When a surface Al atom (bonded to 5 O; 2.2 Å below the surface's top heavy atom) of pristine surface of amorphous Al2O3 is calculated with r2SCAN on r2SCAN+rVV10 geometries (remark: one small patch, and a learned potential made the glass), the ground-state q_Bader(Al) is 2.49 e and the Al Bader charge (core-hole state, incl. hole charge) is 2.93 e.
We ran rev-vdW-DF2 on CH3C(CH3)NH surface species on a TaSi2(10-12) slab with silicon termination and found that its ZPE change on adsorption is 0.05 eV, its Bader charge on the adsorbate (net) is -1.29 e, its work function shift on adsorption at 1 adsorbate per 1.53 nm² is -0.45 eV and its upper end of the adsorbate's harmonic vibrational spectrum is 3306 cm-1.
We ran ωB97M(2)//PBE0-D3(BJ) on the gas-phase reaction ZnF2 + H2O → ZnF(OH) + HF (remark: not checked against measurements; the saddle lies below the separated products; the reactants first form a complex; the barrier from the reactants' complex may be much higher) and found that its single-step enthalpy barrier at 298 K from separated reactants is -12.0 kJ/mol.
When an ordered monolayer of the alkene C6H12 (Si-H* + R-CH=CH2 → Si-CH2CH2R*, R = butyl) on H-passivated Si(100)-2×1 surface with H–Si–Si–H dimers (3.38 molecules per square nanometre, with 2 in the computational cell) is calculated with BEEF-vdW on rev-vdW-DF2 geometries (remark: not checked against measurements), the reaction energy per molecule relative to the uncoated surface and gas-phase molecules (negative = favorable) is -1.37 eV.